Within r2SCAN, monoclinic LaCe₂Ge (P2₁/m, No. 11) is found to have a formation energy of -0.54 eV/atom.